[hybrid DFT (HSE06)] Mg3Pd2AuGa3 in P-62m (remark: doubtful): near-Fermi-level density of states (DOS, window half-width ≈ 0.4 eV) = 0.253 states/eV per atom
[HSEsol] RuRhAl2 in Fm-3m: calculated band gap Eg = 0.00 eV
[DFT (r2SCAN)] LaAl3Ge2 in P63/mmc, neutral Ge vacancy, 48-atom cell: mean radial shift ⟨Δr⟩ of the defect's first neighbours (negative if inward) = -0.319 angstrom, largest displacement of a host atom = 0.666 angstrom
[DFT (r2SCAN)] Cs3Rb2I5, (100) film, about 8 Å thick ({211} on the underlying cubic axes), with Tl for the outermost Cs: ionisation energy = 5.62 eV
[BEEF-vdW] GaMn₂Mo(110) surface in Fm3̄m, d_slab = 8.2 Å (remark: doubtful): work function = 4.68 eV
[DFT (LDA)] Fe2Sn13 in P-1 (remark: doubtful: it includes the strain energy of another functional's geometry): formation energy per atom = -0.01 eV atom⁻¹
[HSE12] In2Te5(II) in C2/c, sheet, 1 layer: ionisation energy = 5.72 eV
[hybrid DFT (HSE06)] In3AlN2As2 in Cm, (010) surface, 7.3 Å film: calculated minimum vertical band gap = 0.727 eV
[DFT (LDA)] CuNiYSi₂(100) surface in I4̄m2, d_slab = 11.8 Å: work function = 4.45 eV
[BEEF-vdW] Zn₂Pd₃Ti in P4/mmm: near-Fermi-level density of states (DOS, window half-width ≈ 0.2 eV) = 0.483 states/eV per atom, electron spin polarization in an energy window around EF = 3.99 %, maximum atom-resolved spin moment = 0.460 Bohr magnetons
[vdW-DF2] Cr₂NbSe₆ in C2/m, atomically thin sheet, 2-layer slab: net spin moment = 0.57 μ_B/atom
[mBEEF] rocksalt YS(001) surface, d_slab = 10.9 Å (remark: doubtful: it includes the strain energy of another functional's geometry): surface energy γ = 0.54 J/m2